Simulation summary

HSE gives ScCu<sub>5</sub> (No. 216) (remark: doubtful: it includes the strain energy of another functional's geometry) a ΔE<sub>f</sub> of -0.1 eV per atom. r²SCAN gives Ni<sub>3</sub>AgSn<sub>2</sub>Bi (No. 8) a ΔE<sub>f</sub> of 0.0 eV per atom.